[r2SCAN] TiV3Rh12 (Im-3m, No. 229): volume = 13.6 Å³/atom
[r2SCAN] La2SbTe (Fd-3m, No. 227): density of states within about 0.4 eV of the Fermi level = 0.430 states/eV per atom